formula & symmetry & theory & remark & ΔE$_{f}$ [eV per atom] \\
\hline
As$_{2}$H$_{2}$O$_{6}$Zr & #164 & rVV10 & - & -1.59 \\
V-Ag-Zn compound V$_{2}$Ag$_{3}$Zn & #123 & optB88-vdW & not the ground state; doubtful: it includes the strain energy of another functional's geometry & 0.32 \\
LuZr$_{3}$N$_{4}$ (lutetium zirconium nitride) & #65 & revTPSS & - & -1.92 \\
LuVN$_{2}$ (lutetium vanadium nitride) & #194 & DFT (LDA) & doubtful: it includes the strain energy of another functional's geometry & -1.71 \\
Ge3Si & P-6m2 & DFT-r2SCAN & - & 0.02 \\
ordered Ba$_{0.75}$Sr$_{0.25}$ & #187 & SevenNet-0 (machine-learned potential) & - & -0.04 \\
AuLaSSrTe$_{2}$ & #63 & MS2 & doubtful: it includes the strain energy of another functional's geometry & -1.43 \\
BaMgO2 & P3121 & MACE-MPA-0+D3(BJ) (machine-learned potential) & - & -2.77 \\